compound & symmetry & case & experiment & method & remark & result \\
\hline
amorphous Al$_2$O$_3$ capped with amorphous HfO$_2$ & - & Al atom (bonded to 3 O at 1.78 to 1.83 Å and 1 Hf at 3.04 Å; 1.6 Å from the defect's centre; 0.2 Å into the amorphous HfO2 from the interface) at an O vacancy (charge 0; 1.7 Å into the amorphous HfO2 from the interface) in a stack & - & PBEsol ΔSCF on HSE06 geometries & atoms' shifts narrowly missed their lab check; one small model of the interface; the frozen core made Al's shifts 12% off in test molecules & Al 2p binding energy shift with respect to the same atom without the defect -1.19 eV; Al 2p ΔBE, initial-state part (with defect minus without, same atom) -0.57 eV; final-state relaxation contribution to the Al 2p BE shift vs. the same atom with no defect -0.62 eV \\
non-crystalline Al$_2$O$_3$ with 7.2 surface OH groups per square nanometer & - & reaction O-H* + MoCl5 → O-MoCl4* + HCl at a full inhibitor layer of phenol (bound by phenol + OH* → C6H5O* + H2O; 3.6 per nm²), 1.11 nm² supercell & - & optB88-vdW//r²SCAN+rVV10 & not checked against measurements; one patch of a glass that a learned potential made; the slab has a lower form & final-state energy with products adsorbed, relative to reactants at infinite separation 1.19 eV; reaction energy from the separated reactants to the separated products -0.27 eV \\
gas-phase reaction InF3(CO) → InF3 + CO & - & - & - & PBE0-D3(BJ) & this method missed its lab check & DH_298 (bond dissociation enthalpy) 45.6 kJ/mol; reaction entropy ΔS$_r$ (298 K, 1 bar) 122 J/(mol K) \\
gaseous CH3CH2OSiH2OSiH2OSiH2OH & - & - & - & ωB97X-D3(BJ) & - & net dipole moment 2.28 D \\
fragmentation of an isolated BCl$_2$(NCO) molecule into BCl$_2$⁻ and NCO upon electron attachment & - & - & - & PBE0-D3(BJ)//ωB97X-D3(BJ) & not checked against measurements & E$_{th}$ (thermochemical, 0 K) 4.46 eV \\
F-terminated bixbyite Y$_2$O$_3$(111) (3.1 F nm⁻²) & - & reaction Y(CH3)2* + F* + Al(CH3)3(g) → Y(CH3)3* + AlF(CH3)2(g) at a top Y atom (originally bonded to 3 O and 3 F), 1.94 nm² surface cell & - & r²SCAN+rVV10 & not checked against measurements; a state may be metastable & energy change on ligand uptake 0.97 eV \\
amorphous multicomponent oxide with In, Ga and Zn cations in a mole ratio of 2:1:1 & - & In atom (bonded to 5 O; 3.55 Å from the defect) at interstitial H (charge -1; as a hydroxyl; nearest metals Ga at 2.5 Å, Ga at 2.6 Å, In at 2.8 Å, Ga at 3.1 Å and Ga at 3.1 Å) & - & DFT (r2SCAN) & not checked against measurements; a learned potential made the glass; it may ionize in a larger cell; metals trap two of the electrons, and in HSE06 such forms are almost never as stable as charge +1; includes a lasting rearrangement of the glass; without the cell's charged background, about 0.2 eV higher per unit of positive charge; with the core hole its sign may differ & initial-state indium 1s core-electron binding energy minus its mean value in the film without defects 0.18 eV; initial-state In 1s core-level shift (CLS) from the same atom's binding energy in the pristine structure -0.04 eV \\
cyclo[CH$_2$CH$_2$CHCHCH](ads) on Ni(111) & - & - & - & optB88-vdW//rev-vdW-DF2 & the same calculation in rev-vdW-DF2 missed its lab check & formation energy ΔE$_f$ with respect to gaseous CH$_4$ and H$_2$ 4.07 eV \\
amorphous Ga2O3 & - & O atom (bonded to 4 Ga; 3.26 Å from the defect) at an O vacancy (charge 0; the missing O was bonded to 2 Ga; nearest metals Ga at 1.3 Å, Ga at 1.6 Å, Ga at 3.0 Å, Ga at 3.5 Å and Ga at 3.7 Å) & - & DFT (r2SCAN) & not checked against measurements; a learned potential made the glass; includes a lasting rearrangement of the glass; with the core hole its sign may differ & initial-state oxygen 1s core-electron binding energy minus its mean value in the film without defects 0.17 eV; initial-state O 1s core-level shift (CLS) from the same atom's binding energy in the pristine structure -0.03 eV \\
alpha-quartz silicon(IV) oxide & - & Li$_{i}$-C$_{O}$ complex, charge -1, C1 symmetry, atom: the defect's C, with 3 Si as neighbours & - & DFT (r2SCAN) & - & single-atom spring constant k$_{max}$ along the stiffest direction with all other atoms clamped 45.7 eV/Å²; on-site force constant along the intermediate principal axis (all other atoms fixed) 39.5 eV/Å²; on-site force constant along the softest direction (all other atoms fixed) 7.26 eV/Å² \\
hafnium(IV) silicate & I4$_1$/amd & H$_{i}$-Y$_{Hf}$ complex, charge 0, C1 symmetry, local vibrational mode: the 3rd highest of 4, in a phonon gap & - & RPBE at r²SCAN's lattice & its lab check passed, but had no case like this & wave number within the harmonic approximation 839 cm^-1 \\
gaseous RhClBr⁺ & - & triplet, cation of: bromochlororhodium & - & ωB97X-D3(BJ) & a ground state's spin is unsure & distance between Rh and Cl 2.109 angstrom; distance between Rh and Br 2.236 angstrom; θ_Br-Rh-Cl 93 deg \\
non-crystalline HfO$_2$ with 6.7 surface OH groups per square nanometer & - & reaction [C11H19O2]* + HfCp(NMe2)3 → NMe2* + [C11H19O2]Hf(C5H5)(NMe2)2* (HfCp(NMe2)3 = (cyclopentadienyl)tris(dimethylamido)hafnium) at a full inhibitor layer of 2,2,6,6-tetramethyl-3,5-heptanedione (enol) (bound by Hthd + OH* → C11H19O2* + H2O; 1.7 per nm²), 1.19 nm² supercell & - & ωB97M-V//r²SCAN+rVV10 & not checked against measurements; from a constrained structure, not a true saddle; one patch of a glass that a learned potential made & apparent barrier (transition state vs. separated reactants) 3.35 eV; activation energy from the adsorbed state 4.24 eV \\
amorphous MoO$_3$ with an OH density of 4.1 nm⁻², as a model of native Mo oxide & - & reaction O-[C6H11]* + HfCl4 → O-HfCl3* + [C6H11]Cl at a full inhibitor layer of 3-hexyne (bound by hexyne + H* → C6H11*; 2.7 per nm²), less one molecule per cell,, 1.46 nm² supercell & - & HSE06-D3(BJ)//r²SCAN+rVV10 & not checked against measurements; a structure isn't fully relaxed; from a constrained structure, not a true saddle; one patch of a glass that a learned potential made & apparent barrier (transition state vs. separated reactants) 1.13 eV; activation energy from the adsorbed state 2.20 eV \\
the reaction AlH(CH3)* → Al(CH3)* + H* on Al-terminated Al3Ta(110) & - & - & - & r²SCAN+rVV10//rev-vdW-DF2 & the same calculation in rev-vdW-DF2 missed its lab check; the top lies below the separated reactants or products & intrinsic activation energy of the surface step, from the adsorbed reactant 0.45 eV \\
HfZrO4 & Pc & interstitial O, polar orthorhombic phase, Hf and Zr in alternate (001) planes, charge -1, spin 1/2, about C1 symmetry, nucleus: O with 1 O at 2.00 Å, 2 Zr at 2.07 to 2.09 Å and 1 Hf at 2.33 Å, part of the defect, 2.0 Å from the atom with the most spin & - & hybrid DFT (HSE06) & this charge is never the stable one & ¹⁷O A-tensor eigenvalue of smallest magnitude -22.9 MHz; ¹⁷O A-tensor eigenvalue of intermediate magnitude -23.1 MHz; ¹⁷O principal hyperfine coupling constant (largest in magnitude) -209 MHz; core spin-polarisation contribution to A$_{iso}$(¹⁷O) 53.3 MHz \\
the gas-phase reaction [WMe5]2 → 2 WMe5 & - & - & - & r²SCAN-D4//PBE0-D3(BJ) & not checked against measurements & ΔH_298K of dissociation 13.3 kJ/mol \\
zinc-blende gallium monophosphide & F$\bar{4}$3m & point defect S$_{P}$, q = +1, defect density 1×10²⁰ cm⁻³, without phonon-carrier scattering & - & HSE06 (partly with r²SCAN force constants) + T-matrix and Boltzmann transport & the same calculation in r2SCAN missed its lab check on dopants that give free carriers; the defect's scattering is probably a little low & κ$_{ph}$ at 300 K for a 20 nm phonon-boundary scattering length 7.62 W m-1 K-1; κ$_{ph}$ at 300 K for a 100 nm phonon-boundary scattering length 19.5 W m-1 K-1; κ$_{ph}$ at 300 K for a 1000 nm phonon-boundary scattering length 48.3 W m-1 K-1 \\
NiAs-type platinum monobismuthide & P6$_3$/mmc & r²SCAN geometry & - & DFT (r2SCAN) & - & average Fermi velocity 10.5 ×10⁵ m/s \\
gaseous GaO2 & - & name: gallium dioxide & - & ωB97M-V//ωB97X-D3(BJ) & - & energy change of the anion on relaxation from the neutral geometry -0.15 eV \\
O vacancy occupied by a single H atom in amorphous In-Ga-Zn-O (In:Ga:Zn = 2:1:3) & - & charge state +1, H bonded to Zn (1.67 Å) and In (1.91 Å), closest O 2.94 Å away from H & - & DFT (r2SCAN) & a learned potential made the glass; this method's wavenumbers just missed their lab check & highest harmonic wavenumber of H 1444 cm^-1; Bader charge of the hydrogen atom -0.43 e \\
gaseous ClO3 & - & name: chlorine trioxide & - & ωB97M-V//ωB97X-D3(BJ) & - & O 2p component of the MO emptied upon vertical ionization 68 %; Cl 3p component of the MO emptied upon vertical ionization 15 %; Cl 3s component of the MO emptied upon vertical ionization 10 %; fraction of the vertically ionized orbital outside the occupied free-atom shells 7 %; r$_{rms}$ of the orbital vacated on vertical ionisation 1.5 angstrom \\
carbon & Fd$\bar{3}$m & with an isotropic external pressure maintained at 8 GPa & C (diamond, Fd-3m) at ambient pressure: a = 3.57 Å (experimental reference value) & RPBE & - & lattice parameter along the a axis 3.566 angstrom \\
clean Si-Co-Si trilayer-terminated CoSi$_2$(111) & - & C atom (bonded to 2 H, C and S) of intact adsorbed EtSH, surface coverage 0.91 nm⁻² & - & r²SCAN+rVV10 & - & C-H bond distance 1.09 angstrom; C–C bond length 1.51 angstrom; C-S bond distance 1.84 angstrom; height z (z = 0 at the top heavy atom of the adsorbate-free surface) 2.8 angstrom \\
V_Si near the HfO$_2$/Si(001) interface & - & HfO$_2$/Si(001) interface 1 at the upper face of the Si, 8.5 Å deep in Si, site with Si coordination number 4 & - & HISS & one site in one model; the same calculation in HSE06 missed its lab check & Hubbard U of the defect level, U_eff, with q = +1 as the middle charge state 0.70 eV \\
Zr substituting for Al at the Σ9 (221)[1-10] symmetric tilt grain boundary in CsCl-type NiAl & - & 0 K tensile test normal to the grain boundary with no lateral cell relaxation, one Zr atom for every 0.25 nm² of boundary, 56-site bicrystal model measuring 4.0 Å in its narrowest direction with a boundary every 14 Å & - & DFT (r2SCAN) & a lower structure of the boundary may exist; a rearranged structure's, as it gave way in part first, so it may depend much on the loading steps & mean lateral stress (at the highest normal stress, tension positive) 13.0 GPa; shear stress on the boundary plane (at the highest normal stress) 0.0 GPa \\
indium zinc oxide (amorphous, 1 In per 5 Zn) & - & O atom (bonded to 1 In and 3 Zn; 3.66 Å from the defect) at an O vacancy (charge +2; the missing O was bonded to 3 In and 2 Zn; nearest metals In at 2.5 Å, In at 2.5 Å, Zn at 2.5 Å, In at 2.6 Å and Zn at 2.7 Å) & - & LAK on r²SCAN geometries & such values missed their lab check; a learned potential made the glass & ¹⁷O C_Q 2.18 MHz \\
amorphous InGaZnO4 & - & O atom (bonded to 1 Ga and 3 Zn; 2.87 Å from the defect) at an O vacancy holding two H (charge 0; as two H on metals; the missing O was bonded to 1 In, 1 Ga and 1 Zn; nearest metals Ga at 1.8 Å, Zn at 2.2 Å, In at 2.3 Å, Zn at 2.8 Å and Ga at 3.6 Å) & - & LAK on r²SCAN geometries & such values missed their lab check; a learned potential made the glass; includes a lasting rearrangement of the glass & ¹⁷O C_Q -2.35 MHz \\
amorphous multicomponent oxide with In, Ga and Zn cations in a mole ratio of 1:1:2 & - & In atom (bonded to 4 O and 1 H; to 4 O without the defect; 1.90 Å from the defect) at interstitial H (charge -1; as H on metal; nearest metals Zn at 1.7 Å, In at 1.9 Å, Ga at 2.9 Å, Zn at 3.4 Å and Zn at 3.5 Å) & - & LAK on r²SCAN geometries & such values missed their lab check, which had only other elements; a learned potential made the glass; usually not the lowest form at this charge & C_Q (e²qQ/h) of ¹¹⁵In 254 MHz \\
gas-phase dissociative electron attachment e⁻ + AlH3(PMe3) → AlH2(PMe3) + H⁻ & - & - & - & r²SCAN-D4//ωB97X-D3(BJ) & not checked against measurements & E$_{th}$ (thermochemical, 0 K) 2.72 eV \\
rhombohedral germanium(II) telluride & - & point defect C$_{i}$ & - & r²SCAN+rVV10 with HSE06 band edges & a lower state may be missing; this method missed its lab check & highest stable charge state 0.00 e; lowest value of q among the stable charge states -2 e \\
surface-bound NO on the (110) facet of molybdenum & - & surface cell area 1.12 nm² & - & rev-vdW-DF2 & - & adsorption energy per adsorbate averaged over the adlayer, 0.9 per square nanometre, negative if bound -3.82 eV; adsorption energy per adsorbate averaged over the adlayer, 3.6 per square nanometre, negative if bound -3.89 eV; adsorption energy per adsorbate averaged over the adlayer, 5.3 per square nanometre, negative if bound -3.71 eV; adsorption energy per adsorbate averaged over the adlayer, 7.1 per square nanometre, negative if bound -3.46 eV; adsorption energy per adsorbate averaged over the adlayer, 8.9 per square nanometre, negative if bound -3.15 eV; adsorption energy per adsorbate averaged over the adlayer, 10.7 per square nanometre, negative if bound -2.94 eV \\